Computed values

Crystal  System  Functional  Remark  Highest valence-band energy minus the top-side vacuum energy, at 0.17 of the way from the Γ point to the K point [eV]  Layer 1 character of the valence-band maximum (bottom layer = 1) [%]  Layer 2 character of the valence-band maximum (bottom layer = 1) [%]  Γ-point CB edge position vs. top vacuum level [eV]  Layer 1 character of the conduction-band minimum (bottom layer = 1) [%]  Layer 2 character of the conduction-band minimum (bottom layer = 1) [%]
bilayer of GaSe-type Ga2SSe (Se-Ga-Ga-S from the bottom) on GaSe in AbbA BccB stacking  sites lettered from the bottom, anions in capitals, strained to a common lattice  HSE06 on r2SCAN+rVV10 geometries  not checked against measurements  -6.279  48  52  -3.705  22  78